{"compound": "Ac4N2Se2O", "space_group": "Cm", "method": "r²SCAN", "remark": "doubtful", "average electron effective mass [m_e]": 0.41}
{"compound": "AlIrTaLi", "space_group": "F-43m", "method": "DFT-LDA", "average electron effective mass [m_e]": 0.30}
{"compound": "NbCoSi", "space_group": "F-43m", "method": "EV93", "average electron effective mass [m_e]": 0.23}
{"compound": "CdSrBaTeO6", "space_group": "Cm", "method": "HSE", "average electron effective mass [m_e]": 0.33}